Computed values

compound  space group  case  theory  remark  E_surf [J m-2]
sinoite (disilicon dinitride oxide)  -  (221) facet  r²SCAN  may be polar  2.62
Ga2 Ni3 Tm1(11-21) surface  P6/mmm  without spin polarization  r²SCAN  -  1.77
Ba7 Fe4 Mg1 Mn4 O24(11-1) surface  Cm  -  r²SCAN  -  0.77
Ag2 Ca6 Hg1(110) surface  Immm  -  r²SCAN  -  0.57
Ga5 V2(001) surface  P4/mbm  -  r²SCAN  -  1.60
Sb2 Sc7 Te2(011) surface  Imm2  -  r2SCAN+rVV10  -  1.00
B1 Fe6 Ga2(100) surface  Fm-3m  -  r²SCAN  -  1.85
YNiO3  Pnma  (100) surface  r²SCAN  -  1.51
calcium pyrovanadate(110) surface  P-1  -  r²SCAN  -  0.57
ordered Hf0.25Ti0.75C(01-18) surface  R-3m  -  r²SCAN  -  1.75
B4 Nb3(017) surface  Immm  -  r²SCAN  -  3.08
Cu5 O10 V2(-111) surface  P-1  -  r2SCAN+U+rVV10  -  0.66
Sb1 Sc1 Zr2(101) surface  P4_2/mmc  -  GGA-PBEsol  -  1.38
Au3Pb2  Fdd2  (111) surface  r2SCAN+rVV10  -  0.80
Mo1 Pt7 Rh16(20-1) surface  Cm  -  r²SCAN  -  2.39
Ca2 Hg1 Se5 Zn2(001) surface  I-4m2  -  r2SCAN+rVV10  -  0.33
TaVCo  Amm2  (211) surface  r²SCAN  -  3.08
ordered CdGeSb0.5As1.5(20-1) surface  C2  -  r2SCAN+rVV10  -  0.77
Rb1 S4 Y1(110) surface  P4/nbm  -  r2SCAN+rVV10  -  0.52
Fe6GeSi  P4/mmm  (001) surface  r²SCAN  -  2.04
Co1 Ni3 Si8(100) surface  Pm-3m  without spin polarization  RPBE  -  1.47
Ga7 O28 Si8 W1(010) surface  P1  -  r²SCAN  may be polar  1.13
O7 Pb1 Ti3(010) surface  P2_1/m  -  r²SCAN  -  0.77
RhIr4  I4/m  (110) surface  r2SCAN+rVV10  -  3.55